| Compound | Symmetry | Case | Functional | Remark | Result |
|---|---|---|---|---|---|
| GaSb, doped with 10^18.85 cm⁻³ Be, grown at 625 °C with anion share 0.5 and 10^−3 bar of hydrogen, annealed at 500 °C | - | - | VASP (PBEsol with hybrid band edges) | - | log10 hole carrier concentration (cm-3) 18.87; acceptor level above the valence band maximum 0.0101 eV; log10 of the solubility limit in cm⁻³ 19.78; solute supersaturation Δμ -0.359 eV |
| MoSe2:Nb (N_Nb = 10^20.7 cm⁻³, T_growth = 1100 °C, anion share = 0.7) | - | - | HSE06 defect energies with mass action | - | log10 hole carrier concentration (cm-3) 20.70; solute supersaturation Δμ -0.164 eV |
| hexagonal RaPdP | P-6m2, hexagonal | - | r²SCAN | - | net magnetic moment μ 0.00 Bohr magnetons per atom |
| rhombohedral Tl2CaXeSe2 | R-3m, rhombohedral | - | r2SCAN+rVV10 | - | mass density 5.78 g/cm³; energy above the lowest-energy combination of other phases 38 meV/atom; crystal binding energy relative to isolated atoms 3.03 eV per atom |
| BaLa3 | Pm-3m | (100) surface | PBE | - | γ_surf 0.54 J m⁻² |
| orthorhombic ThIr2B2 (111) surface | Fddd, orthorhombic | - | RPBE | - | RPBE dissociative adsorption energy of CH4 (adjacent fragments) -0.03 eV |
| ZrW | Pm-3m | - | r2SCAN+rVV10 | - | ΔEf 0.32 eV per atom |
| Rb2Pt3Tl4Pb | P6/mmm | - | r²SCAN | - | computed band-gap energy 0.00 eV |
| threefold vacancy beside Ti and Al in HfO2 at Δμ(O) = −1.7 eV | - | - | VASP (HSE06 single points, Freysoldt) | Fermi level 2 eV below the conduction edge | formation energy E_f 3.38 eV |
| La2MgO4 | Cmce | - | r²SCAN | - | net magnetic moment μ 0.00 Bohr magnetons per atom |
| GaAs doped to 10^19.08 cm⁻³ with beryllium, grown at 800 °C in 10^−1 bar of hydrogen with the anion chemical potential a fraction 0.37 of the way from the anion-poor to the anion-rich limit, and subsequently annealed at 475 °C | - | - | VASP (PBEsol with hybrid band edges) | - | log10 hole carrier concentration (cm-3) 19.08; acceptor level above the valence band maximum 0.0202 eV; log10(compensating charge concentration [cm^-3]) 14.96; solute supersaturation Δμ -0.315 eV |
| K3Br2Cl | P-3m1 | - | HSE06 | - | computed smallest valence-to-conduction band separation at the same k-point 5.70 eV |
| monoclinic MgIn2O2Cl4 (001) surface | C2/m, monoclinic | against: CdTe | band alignment (HSE06, as a correction to r2SCAN+rVV10) | - | conduction-band discontinuity ΔEC with respect to CdTe (HSE06 hybrid functional) -0.11 eV; HSE06 valence band offset (hole barrier) from CdTe 3.2 eV; HSE06 min(CBO, VBO) vs. CdTe -0.11 eV |
| cubic Si11N12 | I-43m, cubic | - | r²SCAN | - | ΔEf -1.11 eV per atom |
| NiV2S4 | C2/m | - | r²SCAN | - | ΔEf -1.02 eV per atom |
| BiBO3 | P21/c | - | r2SCAN with spin-orbit coupling | - | r2SCAN spin splitting at the valence band maximum 0.000 meV; Rashba spin-orbit coupling strength at the top of the valence band in r2SCAN 0.00 eV Å; spin splitting at the bottom of the conduction band with the r2SCAN meta-GGA 0.000 meV; αR (CBM, r2SCAN) 0.00 eV Å; valley splitting at the valence band maximum (r2SCAN) 0.000 meV |